Calculated properties

Within HSE06, GaCo4Nb [F-43m] is found to have a polycrystalline Poisson's ratio ν (Hill average) of 0.336, a polycrystalline longitudinal elastic wave velocity v_l of 6.216 km s⁻¹, a transverse wave speed c_T in a polycrystalline solid of 3.088 km s⁻¹ and a Debye temperature derived from elastic moduli of 454.2 K.